Simulation summary

MnAgRbCl6 in C2, no. 5 by r2SCAN+U+rVV10 → calculated smallest direct band-gap energy Eg,dir 0.69 eV
AgLaSrTe3 in Pnma, no. 62 by r2SCAN+rVV10 → calculated smallest direct band-gap energy Eg,dir 1.24 eV, calculated band gap including spin-orbit coupling 1.10 eV
MoLiBr6 in C2/m, no. 12 by r2SCAN+U+rVV10 → calculated smallest direct band-gap energy Eg,dir 0.36 eV
C9H3BrOS2 in P-1, no. 2 by HSE06 hybrid DFT → calculated smallest direct band-gap energy Eg,dir 2.75 eV, calculated band gap including spin-orbit coupling 2.72 eV
TaLaO4 in P2/c, no. 13 by HSE06 hybrid DFT → calculated smallest direct band-gap energy Eg,dir 5.83 eV, calculated band gap including spin-orbit coupling 5.53 eV, calculated min. direct gap (incl. SOC) 5.80 eV
Na3AsF6 in P2_1/c, no. 14 by HSE06 hybrid DFT → calculated smallest direct band-gap energy Eg,dir 6.01 eV, calculated band gap including spin-orbit coupling 5.95 eV
VTaScO6 in P4_2nm, no. 102 by HSE06 hybrid DFT → calculated smallest direct band-gap energy Eg,dir 2.78 eV, calculated band gap including spin-orbit coupling 2.78 eV
Hg2Na2PoO6 in C2/m, no. 12 by HSE06 hybrid DFT → calculated smallest direct band-gap energy Eg,dir 3.07 eV, calculated band gap including spin-orbit coupling 2.78 eV, calculated min. direct gap (incl. SOC) 3.09 eV